With RPBE, we obtain for 6-atom Ni nucleus on a Cu(100) substrate (unreacted with the surface) (remark: the same calculation in r2SCAN+rVV10 missed its lab check; the program warned about an electronic state) an energy of the heaped or upright form less the flat-lying form of 0.37 eV.

With rev-vdW-DF2, we obtain for COOH on EtCp-precovered Ru(0001) (1.9 EtCp/nm²) (1.59 nm² cell) (remark: this method missed its lab check on clean surfaces) an E_f [H2O(g)/CH4(g)/H2(g) reference] of 1.02 eV.

With LAK, we obtain for interstitial O in a heterostructure of amorphous HfO2 between TiN(001) electrodes (3.2 Å inside the electrode from interface 1, 8.6×10¹³ per cm²) (remark: one site in one model; only its sign was checked against measurements) a change in electron barrier height, ΔΦ_B,n (positive = higher EWF) of -0.01 eV.

Calculations on Y3Ni7B2 (P63/mmc) (r2SCAN structure) with PBEsol + Boltzmann transport with a constant mean free path (remark: the same calculation in r2SCAN missed its lab check) yield a Hall carrier density at 295 K from the absolute value of the average Hall coefficient of 1.12 ×10²² cm⁻³ and a μ_Hall/ℓ (T = 295 K, MFP ℓ in nm) of 2.77 cm²/Vs.

Calculations on As in place of one Si atom 1.6 Å below the Ni/Si-terminated NiSi(010) surface (axes b < a < c) with r2SCAN+rVV10 on rescaled rev-vdW-DF2 geometries (remark: the same calculation in rev-vdW-DF2 missed its lab check on pure metals; metastable, as a structure with a displaced host atom lies lower) yield a reaction energy of As-for-Si substitution by AsH3 gas, with 3/2 H2(g) and solid Si as by-products of 0.05 eV and a solute segregation energy (zero at the corresponding site 5.0 Å deep, negative where this site is more stable) of -0.01 eV.

With DFT (r2SCAN), we obtain for SiGe (F-43m) with B replacing 3.7% of the Si atoms (8.7×10²⁰ cm⁻³) (ordered alloy, periodic array of neutral dopants, at the undoped r2SCAN lattice, no spin-orbit coupling) (remark: not checked against measurements) a ΔE_VBM (doped minus undoped, host cores aligned) of 0.081 eV, a spectral weight retained by the valence band edge of 99 %, a boron character of the valence band edge of 2.0 %, a host-core-aligned shift of the conduction band minimum (CBM) with doping of 0.065 eV, a conduction-band-edge spectral weight after doping of 99 % and a B character of the CBM of 0.9 %.

With r2SCAN+rVV10, we obtain for tin-alloyed rutile TiO2 containing 1 Sn in place of Ti per 16 formula units (stress-free, space group Fmmm) (remark: not checked against measurements) an effective number of nearest neighbors around Sn of 6, a largest deviation of Sn from its ideal lattice site of 0.00 Å and a largest deviation of O from its ideal lattice site of 0.09 Å.

With r2SCAN+rVV10, we obtain for the band of the rock of CH3 bonded to N (mixed with the N-C stretch of CH2 bonded to C and N; the higher in wavenumber of 2 such; 3 modes per cell) at the reacting site after the step Ge-H* + Hf(NEtMe)4 → Ge-Hf(NEtMe)3* + HNEtMe on Ge(100)-(2×1), with one H on each dimer atom (1.3 nm² cell) (remark: the product may have lower forms) a contribution of the assigned motion to the band of 31 %.

With r2SCAN+rVV10, we obtain for one H2O molecule in hydrogen-free a-SiOC containing 9 at.% carbon (Si42C10O64 cell) (at one cell's bottleneck, in a ring of 9 Si and 9 O atoms, centred 2.36 Å from the nearest atom of the undisturbed glass, closest contact H to O 1.71 Å) (remark: the glass is a bond-switching model; for the intact gas, which may also react with the glass) a hop distance over the barrier of 3.7 Å, a max. net displacement of a matrix atom in the diffusion jump of 0.3 Å, a ΔE‡ for that one hop from the shallower to the deeper site (coarser settings) of 0.42 eV and a single-jump E_a from the more stable side (coarser settings) of 0.60 eV.

With a mean-field microkinetic model on RPBE//rev-vdW-DF2 (worse than guessing on published processes), we obtain for thermal ALD of Ni2Si on Ni-terminated δ-Ni2Si(100) (axes b < a < c) from Ni(tmeda)Cl2, then SiCl4, then H2 (doses: 10 Pa for 2 s then 100 Pa for 10 s then 100 Pa for 10 s, with 5 s purges, tmeda: tetramethylethylenediamine) (remark: this model missed its lab check; growth from the precursor alone may be false; the model has no sink for the precursor's carbon, so any that stays limits growth; the precursor may be bound too weakly, as this method favours another spin; self-limited growth, off the film's composition) a net Ni deposition per ALD cycle at 200 °C of 2.3 atoms/nm², a net Si deposition per ALD cycle at 200 °C of 0.00 atoms/nm², a net Ni deposition per ALD cycle at 300 °C of 2.7 atoms/nm², a net Si deposition per ALD cycle at 300 °C of 0.00 atoms/nm², a net Ni deposition per ALD cycle at 400 °C of 2.2 atoms/nm² and a net Si deposition per ALD cycle at 400 °C of 0.00 atoms/nm².

With DFT (PBEsol), we obtain for polar orthorhombic (Pca21) ZrO2 with uncompensated vacancies on 1.56% of the O sites ((111) film at 0% biaxial strain, Zr32O63 cell) (remark: not checked against measurements) a computed energy band gap (counting any defect levels) of 1.4 eV.

Calculations on a free-standing 0.78 nm thick (001) film of MoSi2 (I4/mmm) (6 atomic layers, both faces Si-terminated and cut 1.29 Å above the next Mo layer, with 9.7 Cl atoms/nm² adsorbed in an ordered layer on the top face, 300 K, current along [110]) with RPBE on rescaled r2SCAN geometries (remark: not checked against measurements; the adsorbed atoms are so close that they probably repel and overlap) yield a ballistic conductance per unit width at E − E_F = -0.2 eV of 4.65 G₀/nm, a ballistic conductance per unit width at E − E_F = -0.1 eV of 4.80 G₀/nm, a ballistic conductance per unit width at E − E_F = +0.1 eV of 7.36 G₀/nm and a ballistic conductance per unit width at E − E_F = +0.2 eV of 5.16 G₀/nm.

Calculations on 2H-phase MoS2 (P63/mmc) with 12.5% substitution of Re for Mo (dopant density 2.3×10²¹ cm⁻³) (bulk layered crystal, periodic array of neutral dopants, at the undoped r2SCAN+rVV10 lattice, no spin-orbit coupling) with TASK on r2SCAN+rVV10 geometries (remark: the same calculation in HSE06 missed its lab check; the sampled k-points may miss some valleys) yield an electron optical mass of 0.780 m0 and a bare plasma energy of 2.02 eV.

Calculations on a free-standing 1.13 nm thick (110) film of CoSi2 (Fm-3m) (6 atomic layers, with 5 O atoms/nm² adsorbed in an ordered layer on the top face, 300 K, current along [1-10]) with RPBE on rescaled r2SCAN geometries (remark: not checked against measurements) yield a width-normalised Sharvin conductance G_Sh/W of 8.57 G₀/nm, a ballistic conductance normalised to cross-sectional area of 0.581 ×10¹⁵ S/m², an area-normalized ballistic conductance relative to bulk of 0.743, an electrical conductivity normalized to the bulk value for the same constant relaxation time of 0.496 and a ballistic conductance normalised by that of the bare film for the same transport direction of 0.910.

Calculations on the reaction SiH4(g) + Cl* → SiH3* + HCl(g) (exchange with a surface group; the two bonds swap partners) at a surface Ge atom next to Si on Si(001) surface with a 2×1 surface unit cell and Cl termination (2.36 nm² cell) with HSE06-D3(BJ)//r2SCAN+rVV10 (remark: not checked against measurements; other bonds change too) yield an overall reaction energy, from separated reactants to separated products of 0.10 eV and an energy of reaction from isolated reactants to adsorbed products, before any product desorbs of 0.21 eV.

Calculations on an atomic S adsorbate on the (111)-oriented surface of Ag (Fm-3m, cubic) (unreconstructed, with the B step (close-packed, with a triangular microfacet), on the vicinal (332) surface with terraces 13.2 Å wide, one S per 8.6 Å of step, with S at the step, in an fcc hollow, bonded to 2 Ag of the step's edge and 1 Ag of the terrace) with RPBE on rescaled PBEsol geometries (remark: not checked against measurements) yield a relative energy ΔE with respect to the most favorable terrace site of -0.12 eV.

Calculations on a wurtzite Ga0.67Sc0.33N(0001) capacitor with Mo-terminated MoN(0001) electrodes under short-circuit boundary conditions (8 cation planes thick, ordered alloy with zigzag chains of the rarer cation, NiAs-type MoN strained to fit the film, single domain, at the interface that the polarization points toward) with r2SCAN+rVV10 (remark: not checked against measurements; an interface reacted; the film reconstructed here) yield a distance between the film's outermost cation plane and the first electrode plane of 2.65 Å, a Δz_buckling (first electrode layer) of 0.08 Å, a net Bader charge on the half of the electrode adjacent to the interface of 8.25 e/nm², an average net Bader charge of the outermost N in the film of -1.27 e and a maximum protrusion of film nitrogen beyond the film's outermost cations of 1.43 Å.

Calculations on silicon-alloyed rutile TiO2 containing 3 Si in place of Ti per 8 formula units (one quasi-random cell, stress-free, space group P-1) with HSE06 on r2SCAN+rVV10 geometries (remark: not checked against measurements; functionals give different space groups) yield a computed energy band gap of 3.5 eV.

With r2SCAN+rVV10//rev-vdW-DF2, we obtain for the reaction Al(CH3)Cl2* → Al(CH3)Cl* + Cl* on Al/Rh-terminated RhAl(110) (remark: the same calculation in rev-vdW-DF2 missed its lab check; no saddle was found on the path; the top lies below the separated reactants or products) a maximum energy along the proposed reaction path, relative to the adsorbed reactant of -0.02 eV and a barrier along the proposed path, relative to the gas-phase reactant of -2.09 eV.

Calculations on Bi5K6Zn (Pmmn, orthorhombic) (r2SCAN structure, axes a < c < b) with DFT (r2SCAN) (remark: without dispersion, so weakly bound layers or chains may lie too far apart; its Fermi surface is small, so slight doping could change this greatly) yield a ρ₀λ product along a (constant mean free path approximation) of 53.1 ×10⁻¹⁶ Ω m², a ρλ along the b axis at constant λ of 5290 ×10⁻¹⁶ Ω m², a (ρ₀λ)_c, constant mean free path of 11700 ×10⁻¹⁶ Ω m² and a product of bulk resistivity and electron mean free path ρ_0λ (constant λ, conductivity averaged over directions) of 157 ×10⁻¹⁶ Ω m².

With DFT (r2SCAN), we obtain for an O atom (bonded to 3 In; 3.42 Å from the defect) at an O vacancy (charge +2; the missing O was bonded to 2 In and 1 Ga; nearest metals Ga at 2.1 Å, In at 2.5 Å, In at 2.5 Å, Ga at 2.6 Å and Ga at 3.3 Å) in amorphous InGaZnO4 (remark: not checked against measurements; a learned potential made the glass; without the cell's charged background, about 0.2 eV higher per unit of positive charge; with the core hole its sign may differ) an initial-state O 1s core-level binding energy shift relative to the O average in the defect-free film of -0.23 eV and an initial-state contribution to the O 1s binding energy shift, referenced to the same atom with no defect present of 0.19 eV.

With DFT (PBEsol), we obtain for polar orthorhombic (Pca21) HfO2 ((011) film at -3% biaxial strain, uniform polarization reversal with the polar and spacer layers swapping roles) (remark: not checked against measurements) a ferroelectric switching barrier of 59.8 meV per formula unit and a spontaneous polarization P_s (half the switched charge along c) of 60.0 μC/cm².

With DD-PBE0, we obtain for V_O in amorphous In-Ga-Zn-O (In:Ga:Zn = 2:1:3 at. ratio) (162-atom sample no. 3) (remark: a learned potential made the glass; not checked against measurements; a lower path may be missing) an effective long-range hopping barrier with the deepest site as energy zero, charge +2 of 1.42 eV.

With PBEsol ΔSCF on r2SCAN+rVV10 geometries, we obtain for a C atom (bonded to 3 H and N; one of 2 alike) of intact adsorbed 1,3-dimethylimidazol-2-ylidene on amorphous SiO2 with 4.1 OH groups/nm² (coverage 0.69 per nm²) (remark: its lab check passed, but had no case like this; one small patch, and a learned potential made the glass; the surface is metastable, as it has a lower form; at best metastable, as a reacted form is lower) a binding energy E_b of the carbon 1s level with respect to the vacuum level of the surface without adsorbates (calibrated to one measured line) of 292.15 eV.